- K2InBO4 [F-43m]: r2SCAN+SOC (remark: doubtful) hole effective mass mh* harmonically averaged over directions 2.503 m_e
- Li2IrGa [F-43m]: DFT (PBEsol) density of states N(E) averaged over approximately EF ± 0.2 eV 0.292 states/eV per atom, average Fermi velocity 8.236 10⁵ m/s, unscreened plasma energy averaged over polarisation directions 6.511 eV, mean ρ0 × λ over crystal directions 10.26 10⁻¹⁶ Ω m²
- Li2I3 [R-3c], at 8 GPa: CHGNet 0.3.0 (machine-learned potential) mean atomic volume 24.5 Å³/atom
- BiMnMoO6 [C2]: PBE+U a-axis lattice constant 16.40 Å, b-axis length 5.509 Å, unit-cell edge length c 5.554 Å, cell angle beta (conventional cell) 96.20 °
- ordered Sn0.1Ge0.6Si0.3 [Cm], +1.2% uniaxial strain along [100]: DFT (PBEsol) distance from Ge to its farthest first-shell neighbor 2.637 Å, ⟨ε⊥⟩ -0.207 %
- cobalt phosphorus trisulfide [C2]: rVV10 (remark: not the ground state; doubtful) mean distance to the closest neighbouring atom 2.158 Å, unit-cell edge length c 6.401 Å, average Co-site bond length (6 nearest neighbors) 2.356 Å
- Ba3Au2 [R-3], +1% biaxial strain in the (0001) plane: DFT (PBEsol) a-axis lattice constant 10.05 Å, unit-cell edge length c 18.66 Å, ρ_calc 7.382 g/cc, mean distance to the closest neighbouring atom 3.279 Å, minimum first-shell distance around Au 3.190 Å, distance from Au to its farthest first-shell neighbor 3.860 Å
- Fe6PdNi [P4/mmm]: DFT (PBEsol) density of states N(E) averaged over approximately EF ± 0.2 eV 0.942 states/eV per atom, spin polarisation near the Fermi level -63.37 %, largest atomic spin magnetic moment 2.732 Bohr magnetons
- Mg4PbSiO8 [F-43m]: optB88-vdW me* 0.22 m_e
- ordered Cd0.5Hg0.25Zn0.25Se [Cm], +1% biaxial strain in the (001) plane: PET-OMat-S (machine-learned potential) mean atomic volume 28.7 Å³/atom
- strontium titanate [Pm], on the lattice of BaTiO3: DFT (PBEsol) mean distance to the closest neighbouring atom 2.045 Å, average Sr-site bond length (12 nearest neighbors) 2.831 Å
- Pb2ZrNbO6 [R3m]: MACE-MPA-0 (machine-learned potential) compression modulus 113 GPa
- WSi3O8 [Cmmm]: PET-OMAD-S (machine-learned potential) mean atomic volume 8.8 Å³/atom
- AgCuO4 [Imma], +1% uniaxial strain along [010]: DFT (PBE) a-axis lattice constant 5.567 Å, b-axis length 6.227 Å, unit-cell edge length c 9.364 Å, ρ_calc 4.817 g/cc, mean distance to the closest neighbouring atom 1.957 Å, minimum first-shell distance around O 1.886 Å
- ordered Sn0.5Si0.5O2 [Cmmm], +1.6% biaxial strain in the (100) plane: DFT-LDA calculated lowest direct band-gap energy E_dir 2.155 eV
- Au10CdSn [C2], -1.5% biaxial strain in the (001) plane: DFT (PBEsol) density of states N(E) averaged over approximately EF ± 0.4 eV 0.319 states/eV per atom, E_strained − E_unstrained 3.315 meV atom⁻¹, average of the two in-plane principal stresses (tension taken as positive) -1.702 GPa